Calculated properties

amorphous phase of Rh₂Si, rapidly cooled from the liquid state by r²SCAN on PBEsol geometries (remark: a learned potential made the glass) => estimated proportion of the projected density of states (PDOS) at E_F due to Rh 97 %, estimated proportion of the projected density of states (PDOS) at E_F due to Si 3 %
RuAl in Pm-3m, randomly placed F atoms on Ru sites, 2.8 per 100 lattice sites, or 6% of the Ru sites by r²SCAN on PBEsol geometries (remark: many defects may have changed form on relaxing) => approx. Ru share of PDOS(E_F) 100 %, approx. Al share of PDOS(E_F) 0.0 %, approx. F share of PDOS(E_F) 0.0 %
AlSc in Pm3̄m, Sc lattice sites left vacant at random, 6.1 defects per 100 lattice sites, i.e. 12% of the Sc sublattice by r²SCAN on PBEsol geometries => approx. Sc share of PDOS(E_F) 93 %, approx. Al share of PDOS(E_F) 7 %
Cu in Fm-3m, randomly placed interstitial H atoms, 2.9 per 100 lattice sites by r²SCAN on PBEsol geometries => approx. Cu share of PDOS(E_F) 100 %, approx. H share of PDOS(E_F) 0.0 %
RuSi in Pm-3m, randomly placed Ru atoms on Si sites, 2.8 per 100 lattice sites, or 6% of the Si sites by r²SCAN on PBEsol geometries => approx. Si share of PDOS(E_F) 12 %, approx. Ru share of PDOS(E_F) 88 %
AlCu in C2/m, random distribution of Cu on the Al sublattice, 3.0 defects per 100 lattice sites, i.e. 6% of the Al sublattice by r²SCAN on PBEsol geometries => approx. Al share of PDOS(E_F) 24 %, approx. Cu share of PDOS(E_F) 76 %
HfN in Fm3̄m, random distribution of H on the N sublattice, 5.8 defects per 100 lattice sites, i.e. 12% of the N sublattice by r²SCAN on PBEsol geometries => approx. Hf share of PDOS(E_F) 84 %, approx. N share of PDOS(E_F) 16 %, approx. H share of PDOS(E_F) 0.0 %
Mo5Si3 in I4/mcm, randomly placed Mo vacancies, 6.2 per 100 lattice sites, or 10% of the Mo sites by r²SCAN on PBEsol geometries => approx. Si share of PDOS(E_F) 3 %, approx. Mo share of PDOS(E_F) 97 %
PtSi in Pnma, randomly placed Si atoms on Pt sites, 12.0 per 100 lattice sites, or 24% of the Pt sites by r²SCAN on PBEsol geometries (remark: the perfect host distorts too; the lattice partly rebuilt itself on relaxing; a cell changed shape, which a film might not allow; not fully relaxed) => approx. Si share of PDOS(E_F) 34 %, approx. Pt share of PDOS(E_F) 66 %
RhAl in Pm-3m, randomly placed interstitial O atoms, 11.8 per 100 lattice sites by r²SCAN on PBEsol geometries (remark: not fully relaxed) => approx. Rh share of PDOS(E_F) 92 %, approx. Al share of PDOS(E_F) 3 %, approx. O share of PDOS(E_F) 5 %
TaN in Fm3̄m, random distribution of O on the N sublattice, 2.9 defects per 100 lattice sites, i.e. 6% of the N sublattice by r²SCAN on PBEsol geometries (remark: the perfect host distorts too) => approx. Ta share of PDOS(E_F) 88 %, approx. N share of PDOS(E_F) 12 %, approx. O share of PDOS(E_F) 1 %
LiAl₃ in Pm3̄m, random distribution of Al on the Li sublattice, 5.8 defects per 100 lattice sites, i.e. 23% of the Li sublattice by r²SCAN on PBEsol geometries => approx. Li share of PDOS(E_F) 10 %, approx. Al share of PDOS(E_F) 90 %
amorphous phase of CoSi, rapidly cooled from the liquid state by r²SCAN on PBEsol geometries (remark: a learned potential made the glass) => estimated proportion of the projected density of states (PDOS) at E_F due to Co 94 %, estimated proportion of the projected density of states (PDOS) at E_F due to Si 6 %
amorphous phase of Al₂Y, rapidly cooled from the liquid state by r²SCAN on PBEsol geometries (remark: a learned potential made the glass) => estimated proportion of the projected density of states (PDOS) at E_F due to Al 21 %, estimated proportion of the projected density of states (PDOS) at E_F due to Y 79 %
Ta₂N in P3̄m1, random distribution of O on the N sublattice, 6.1 defects per 100 lattice sites, i.e. 18% of the N sublattice by r²SCAN on PBEsol geometries (remark: a cell changed shape, which a film might not allow) => approx. Ta share of PDOS(E_F) 93 %, approx. N share of PDOS(E_F) 6 %, approx. O share of PDOS(E_F) 1 %
CuAl2 in I4/mcm, randomly placed interstitial H atoms, 11.9 per 100 lattice sites by r²SCAN on PBEsol geometries => approx. Cu share of PDOS(E_F) 55 %, approx. Al share of PDOS(E_F) 44 %, approx. H share of PDOS(E_F) 1 %